Calculated properties

Task: estimate the Eliashberg theory (on r2SCAN's linear response, with PBEsol's spin-orbit correction) result for HfNbN in P4/mmm (spin-orbit: if heavy).
Answer: superconducting temperature by isotropic Eliashberg theory in r2SCAN, with any correction for spin-orbit coupling 3.9 K, superconducting temperature by anisotropic Eliashberg theory in r2SCAN, with any correction for spin-orbit coupling 4.3 K, electron-phonon coupling λ in r2SCAN, with any correction for spin-orbit coupling 0.65, logarithmic mean energy of the phonons that couple in r2SCAN, with any correction for spin-orbit coupling 17.5 meV, Sommerfeld coefficient γ in r2SCAN, with any correction for spin-orbit coupling 5.45 mJ/(mol K²) and London penetration depth without defects in r2SCAN, with any correction for spin-orbit coupling 57 nm

Task: estimate the isotropic Eliashberg theory in r2SCAN result for MgNi4H4 in I4/m (spin-orbit: if heavy).
Answer: superconducting temperature by isotropic Eliashberg theory in r2SCAN, with any correction for spin-orbit coupling 0.0 K

Q: What does Eliashberg theory (on r2SCAN's linear response, with PBEsol's spin-orbit correction) give for 1T-TiTe2 (spin-orbit: if heavy)?
A: The superconducting temperature by isotropic Eliashberg theory in r2SCAN, with any correction for spin-orbit coupling is 0.0 K, the superconducting temperature by anisotropic Eliashberg theory in r2SCAN, with any correction for spin-orbit coupling is 0.0 K, the electron-phonon coupling λ in r2SCAN, with any correction for spin-orbit coupling is 0.30, the logarithmic mean energy of the phonons that couple in r2SCAN, with any correction for spin-orbit coupling is 14.0 meV, the Sommerfeld coefficient γ in r2SCAN, with any correction for spin-orbit coupling is 3.68 mJ/(mol K²) and the product of λ and the phonons' mean square energy in r2SCAN, with any correction for spin-orbit coupling is 79 meV².

Q: What does isotropic Eliashberg theory in r2SCAN give for ScTi4C5 in I4/m (spin-orbit: if heavy)?
A: The superconducting temperature by isotropic Eliashberg theory in r2SCAN, with any correction for spin-orbit coupling is 0.0 K.

Q: What does isotropic Eliashberg theory in r2SCAN give for CoRu3B6 in P3m1 (spin-orbit: if heavy)?
A: The superconducting temperature by isotropic Eliashberg theory in r2SCAN, with any correction for spin-orbit coupling is 0.0 K.

Task: estimate the isotropic Eliashberg theory in r2SCAN result for YNiBe2 in R-3m (spin-orbit: if heavy).
Answer: superconducting temperature by isotropic Eliashberg theory in r2SCAN, with any correction for spin-orbit coupling 1.4 K

Q: What does Eliashberg theory (on r2SCAN's linear response, with PBEsol's spin-orbit correction) give for HfZrN2 in R-3m (spin-orbit: if heavy)?
A: The superconducting temperature by isotropic Eliashberg theory in r2SCAN, with any correction for spin-orbit coupling is 12.7 K, the superconducting temperature by anisotropic Eliashberg theory in r2SCAN, with any correction for spin-orbit coupling is 13.5 K, the electron-phonon coupling λ is 0.87, the logarithmic mean energy of the phonons that couple in r2SCAN, with any correction for spin-orbit coupling is 25.8 meV, the Sommerfeld coefficient γ in r2SCAN, with any correction for spin-orbit coupling is 5.48 mJ/(mol K²) and the London penetration depth without defects in r2SCAN, with any correction for spin-orbit coupling is 35 nm.

Task: estimate the isotropic Eliashberg theory in r2SCAN result for Y2Sc2Zr2BeB11 in P-6m2 (spin-orbit: if heavy).
Answer: superconducting temperature by isotropic Eliashberg theory in r2SCAN, with any correction for spin-orbit coupling 0.7 K